First-principles data

- α-cristobalite SiO2(101) with 4.9 single silanols per nm², band of the torsion of OH bonded to Si (one mode per cell) at the reacting site before the step O-Hf(C5H5)2Cl* + H2O → O-Hf(C5H5)2(OH)* + HCl (earlier: HfCp2Cl2 binds at O-H and loses Cl as HCl), 1.6 nm² cell: r²SCAN+rVV10 (remark: not checked against measurements; less sure, as it couples to atoms that were held) infrared intensity I_⊥ (per cell, field perpendicular to the surface plane) 0.7 km/mol